Simulation summary

* 3C-silicon carbide (F-43m), nickel-for-silicon substitution, total spin moment of 0 μB in the +2 charge state and 1 μB in the +1 charge state: DD-r2SCAN (+2/+1) defect level above the top of the valence band 0.20 eV, (+2/+1) defect level below the bottom of the conduction band 2.40 eV